DFT results

Within LDA, LiAg2H6 in P321 is found to have a density of states N(E) averaged over approximately E$_F$ ± 0.2 eV of 0.110 states/eV per atom.

rutile-type WO$_2$ was studied in optB88-vdW, where its density of states N(E) averaged over approximately E$_F$ ± 0.2 eV equals 0.306 states/eV per atom.

ScMg$_3$ in Pm$\bar{3}$m was studied in LDA, where its density of states N(E) averaged over approximately E$_F$ ± 0.2 eV equals 0.895 states/eV per atom and its average band velocity magnitude at E$_F$ equals 4.247 10⁵ m/s.

fluorite-type PtSn$_2$ (at the lattice parameters of PtIn$_2$) was studied in PBE, where its density of states N(E) averaged over approximately E$_F$ ± 0.2 eV equals 0.345 states/eV per atom and its average band velocity magnitude at E$_F$ equals 8.891 10⁵ m/s.

PbZnSeTe in Fmmm (4 GPa) was studied in PBEsol, where its density of states N(E) averaged over approximately E$_F$ ± 0.2 eV equals 0.432 states/eV per atom.

eta-Hf$_3$N$_2$ (+2% biaxial strain parallel to (0001), zero out-of-plane strain) was studied in r2SCAN, where its density of states N(E) averaged over approximately E$_F$ ± 0.2 eV equals 0.252 states/eV per atom, its elastic strain energy equals 17.59 meV/atom and its average in-plane stress (σ$_{xx}$ + σ$_{yy}$)/2 (tensile > 0) equals 9.868 GPa.

Pt$_2$GeSi in P2$_1$/m ((010) in-plane biaxial strain of +1.5%) was studied in RPBE, where its density of states N(E) averaged over approximately E$_F$ ± 0.2 eV equals 0.274 states/eV per atom.

Within LDA, WMoN$_2$ in Pmm2 ((010) in-plane biaxial strain of -0.5%) is found to have a density of states N(E) averaged over approximately E$_F$ ± 0.2 eV of 0.494 states/eV per atom, an average band velocity magnitude at E$_F$ of 5.783 10⁵ m/s, an elastic strain energy of 1.334 meV/atom and an average in-plane stress (σ$_{xx}$ + σ$_{yy}$)/2 (tensile > 0) of -3.581 GPa.

Within PBEsol, cubic SrVO$_3$ in Pm$\bar{3}$m (+2.4% biaxial strain parallel to (110), zero out-of-plane strain) is found to have a density of states N(E) averaged over approximately E$_F$ ± 0.2 eV of 0.337 states/eV per atom, a highest spin magnetic moment among all atomic sites of 0.000 Bohr magnetons, an elastic strain energy of 17.23 meV/atom and an average in-plane stress (σ$_{xx}$ + σ$_{yy}$)/2 (tensile > 0) of 10.17 GPa.

Within optB88-vdW, Cr$_2$PAs in P$\bar{6}$m2 (6 GPa) is found to have a density of states N(E) averaged over approximately E$_F$ ± 0.2 eV of 0.673 states/eV per atom, a spin polarisation of the electronic states near the Fermi level of 20.49 % and a highest spin magnetic moment among all atomic sites of 2.020 Bohr magnetons.

Within PBE, rock salt LaSe in Fm$\bar{3}$m is found to have a density of states N(E) averaged over approximately E$_F$ ± 0.2 eV of 0.638 states/eV per atom and an average band velocity magnitude at E$_F$ of 6.463 10⁵ m/s.

Within LDA, AgPd3Zn4 in R-3m (at 6 GPa) is found to have a density of states N(E) averaged over approximately E$_F$ ± 0.2 eV of 0.364 states/eV per atom.

MnOsCoNi₅ in Pmm2, #25 was studied in revPBE, where its density of states N(E) averaged over approximately E$_F$ ± 0.2 eV equals 1.165 states/eV per atom, its spin polarisation of the electronic states near the Fermi level equals -3.01 % and its highest spin magnetic moment among all atomic sites equals 3.321 Bohr magnetons.

PdFeCoNi in Pmm2 was studied in PBEsol, where its density of states N(E) averaged over approximately E$_F$ ± 0.2 eV equals 1.036 states/eV per atom, its average band velocity magnitude at E$_F$ equals 2.717 10⁵ m/s, its spin polarisation of the electronic states near the Fermi level equals -70.96 % and its highest spin magnetic moment among all atomic sites equals 2.716 Bohr magnetons.

Within PBE+D3(BJ), CuSe in P4/nmm is found to have a density of states N(E) averaged over approximately E$_F$ ± 0.2 eV of 0.680 states/eV per atom.

Within LDA, Li$_2$CdSb in Fm$\bar{3}$m (remark: doubtful) is found to have a density of states N(E) averaged over approximately E$_F$ ± 0.2 eV of 0.261 states/eV per atom and an average band velocity magnitude at E$_F$ of 9.930 10⁵ m/s.

Within r2SCAN+rVV10, PtTe in R-3m (-1% biaxial strain in the (0001) plane) is found to have a density of states N(E) averaged over approximately E$_F$ ± 0.2 eV of 0.456 states/eV per atom and an average band velocity magnitude at E$_F$ of 8.698 10⁵ m/s.

Within WC, PbGe in F-43m (on the lattice of SnGe) is found to have a density of states N(E) averaged over approximately E$_F$ ± 0.2 eV of 0.133 states/eV per atom.

Within LDA, Pd$_3$Pt$_5$ in I4/mmm is found to have a density of states N(E) averaged over approximately E$_F$ ± 0.2 eV of 1.914 states/eV per atom.

InGa$_4$AsSb$_4$ in R3m was studied in AM05 (remark: doubtful), where its density of states N(E) averaged over approximately E$_F$ ± 0.2 eV equals 0.039 states/eV per atom.

Within LDA, Sn$_3$SiGe$_2$ in Imm2 ((001) in-plane biaxial strain of -2%) (remark: doubtful) is found to have a density of states N(E) averaged over approximately E$_F$ ± 0.2 eV of 0.055 states/eV per atom.

fcc Pt was studied in rSCAN, where its density of states N(E) averaged over approximately E$_F$ ± 0.2 eV equals 1.781 states/eV per atom and its average band velocity magnitude at E$_F$ equals 4.256 10⁵ m/s.

SrLuAl$_4$Ge$_4$ in P2/m ((001) in-plane biaxial strain of +2.4%) was studied in PBE, where its density of states N(E) averaged over approximately E$_F$ ± 0.2 eV equals 0.250 states/eV per atom and its average in-plane stress (σ$_{xx}$ + σ$_{yy}$)/2 (tensile > 0) equals 2.562 GPa.

Within PW91, NiSi in Pmmn (+2.4% biaxial strain in the (001) plane) is found to have a density of states N(E) averaged over approximately E$_F$ ± 0.2 eV of 0.299 states/eV per atom, an average band velocity magnitude at E$_F$ of 5.608 10⁵ m/s, an elastic strain energy of 12.97 meV/atom and an average in-plane stress (σ$_{xx}$ + σ$_{yy}$)/2 (tensile > 0) of 6.950 GPa.

CuNiCl$_4$ in Cmmm (at the lattice parameters of CuFeCl$_4$) was studied in PBEsol, where its density of states N(E) averaged over approximately E$_F$ ± 0.2 eV equals 0.578 states/eV per atom, its spin polarisation of the electronic states near the Fermi level equals 66.63 % and its highest spin magnetic moment among all atomic sites equals 1.117 Bohr magnetons.

CdSnTeSe in P-6m2 (on the lattice of CdGeTeSe) was studied in TPSS (remark: doubtful), where its density of states N(E) averaged over approximately E$_F$ ± 0.2 eV equals 0.082 states/eV per atom.

InSn$_3$ in Fm$\bar{3}$m was studied in r2SCAN, where its density of states N(E) averaged over approximately E$_F$ ± 0.2 eV equals 0.573 states/eV per atom and its average band velocity magnitude at E$_F$ equals 11.01 10⁵ m/s.

Within PBEsol, TiPtPd$_2$Si$_4$ in Pm (applied [010]–[001] shear of +2.25%) is found to have a density of states N(E) averaged over approximately E$_F$ ± 0.2 eV of 0.503 states/eV per atom, an elastic strain energy of 1.707 meV/atom and a shear component of the stress tensor of 1.648 GPa.

BaSrNb$_2$O$_6$ in Fm$\bar{3}$m was studied in PBEsol, where its density of states N(E) averaged over approximately E$_F$ ± 0.2 eV equals 0.247 states/eV per atom.

ZrTaSi$_2$ in Pmmm was studied in LDA, where its density of states N(E) averaged over approximately E$_F$ ± 0.2 eV equals 0.541 states/eV per atom and its average band velocity magnitude at E$_F$ equals 5.639 10⁵ m/s.

Within PBEsol, PbC$_3$ in P$\bar{4}$m2 (at the lattice parameters of GeC$_3$) is found to have a density of states N(E) averaged over approximately E$_F$ ± 0.2 eV of 0.037 states/eV per atom.

Within LAK, B2 CoGa (-4.5% biaxial strain parallel to (001), zero out-of-plane strain) is found to have a density of states N(E) averaged over approximately E$_F$ ± 0.2 eV of 0.488 states/eV per atom, an average band velocity magnitude at E$_F$ of 2.895 10⁵ m/s, an elastic strain energy of 67.03 meV/atom and an average in-plane stress (σ$_{xx}$ + σ$_{yy}$)/2 (tensile > 0) of -22.91 GPa.